Simulation summary

When interstitial Ta in alpha-Al2O3 (R-3c) (net spin 1 μB at charge 0 and 2 μB at charge -1, in a metastable form at charge 0) is calculated with DD-r2SCAN (remark: one charge is never the lowest (negative U); the spin is unsure; from an extrapolated curve; such values missed their lab check), the energy released on relaxing charge state -1 from the equilibrium geometry of charge state 0 to its own is 2.72 eV.
When carbon-site nitrogen next to carbon-site oxygen in 4H-carborundum (one C(h) and one C(k) site, total magnetic moment 0 μB in charge state +1 and 1 μB in charge state 0, metastable configuration for charge +1) is calculated with HISS (remark: one charge is never the lowest (negative U); such values missed their lab check), the energy released on relaxing charge state +1 from the equilibrium geometry of charge state 0 to its own is 1.13 eV.
When zirconium-site tin in monoclinic zirconium oxide (spin magnetic moments of 1 and 0 μB in charge states +1 and 0, respectively) is calculated with HISS (remark: from an extrapolated curve; such values missed their lab check), the energy released on relaxing charge state +1 from the equilibrium geometry of charge state 0 to its own is 1.32 eV and the S (q = +1, from the q = 0 geometry) is 35.
When tin-site platinum in rutile stannic oxide (spin magnetic moments of 1 and 0 μB in charge states +1 and 0, respectively) is calculated with DD-r2SCAN (remark: such values missed their lab check), the energy released on relaxing charge state +1 from the equilibrium geometry of charge state 0 to its own is 0.72 eV, the S (q = +1, from the q = 0 geometry) is 12, the ħΩ (charge +1, +1/0 configuration coordinate) is 50 meV, the energy released on relaxing charge state 0 from the equilibrium geometry of charge state +1 to its own is 0.78 eV, the S (q = 0, from the q = +1 geometry) is 13 and the ħΩ (charge 0, +1/0 configuration coordinate) is 54 meV.
We ran r²SCAN on substitutional platinum next to a fluorine interstitial in diamond cubic elemental silicon (net magnetization 1 μB (q = 0), 0 μB (q = -1), metastable geometry for q = 0) (remark: such values missed their lab check) and found that its energy released on relaxing charge state 0 from the equilibrium geometry of charge state -1 to its own is 0.10 eV, its S (q = 0, from the q = -1 geometry) is 5.5, its ħΩ (charge 0, 0/-1 configuration coordinate) is 17 meV, its energy released on relaxing charge state -1 from the equilibrium geometry of charge state 0 to its own is 0.11 eV, its S (q = -1, from the q = 0 geometry) is 6.1 and its ħΩ (charge -1, 0/-1 configuration coordinate) is 18 meV.
We ran HSE06 on hafnium-site strontium next to a vacancy on the oxygen sublattice in monoclinic hafnium dioxide (at the O site with 3 Hf neighbors (average distance 2.08 Å), spin moment 0 μB in the 0 charge state and 1 μB in the -1 charge state) (remark: such values missed their lab check) and found that its energy released on relaxing charge state 0 from the equilibrium geometry of charge state -1 to its own is 1.32 eV, its S (q = 0, from the q = -1 geometry) is 43, its ħΩ (charge 0, 0/-1 configuration coordinate) is 26 meV, its energy released on relaxing charge state -1 from the equilibrium geometry of charge state 0 to its own is 1.35 eV, its S (q = -1, from the q = 0 geometry) is 41 and its ħΩ (charge -1, 0/-1 configuration coordinate) is 28 meV.
When gallium-site calcium next to gallium-site manganese in wurtzite gallium(III) nitride (P6_3mc) (spin magnetic moments of 2 and 3 μB in charge states +1 and 0, respectively) is calculated with r²SCAN (remark: such values missed their lab check), the energy released on relaxing charge state +1 from the equilibrium geometry of charge state 0 to its own is 0.58 eV, the S (q = +1, from the q = 0 geometry) is 11, the ħΩ (charge +1, +1/0 configuration coordinate) is 47 meV, the energy released on relaxing charge state 0 from the equilibrium geometry of charge state +1 to its own is 0.65 eV, the S (q = 0, from the q = +1 geometry) is 12 and the ħΩ (charge 0, +1/0 configuration coordinate) is 48 meV.
We ran HISS on nitrogen-site carbon next to a vacancy on the aluminum sublattice in wurtzite aluminium nitride (net magnetization 0 μB (q = 0), 1 μB (q = -1), metastable geometry for q = -1) (remark: it has rearranged away from the named sites; one charge is never the lowest (negative U); the same atoms are lower as another defect; such values missed their lab check) and found that its energy released on relaxing charge state 0 from the equilibrium geometry of charge state -1 to its own is 1.06 eV, its S (q = 0, from the q = -1 geometry) is 13, its ħΩ (charge 0, 0/-1 configuration coordinate) is 76 meV, its energy released on relaxing charge state -1 from the equilibrium geometry of charge state 0 to its own is 1.01 eV, its S (q = -1, from the q = 0 geometry) is 13 and its ħΩ (charge -1, 0/-1 configuration coordinate) is 73 meV.